Calculated properties

We ran MACE-MPA-0 (machine-learned potential) on Mg4ZnHgO6 (C2/m) (remark: doubtful: the cell and its end members may not have kept one structure) and found that its energy of mixing from Mg5HgO6 and Zn5HgO6 in the C2/m structure is 0.437 meV/atom.

We ran LDA on MgZn₄HgO₆ (C2) (remark: doubtful: the cell and its end members may not have kept one structure) and found that its energy of mixing from Mg5HgO6 and Zn5HgO6 in the C2/m structure is -1.784 meV/atom.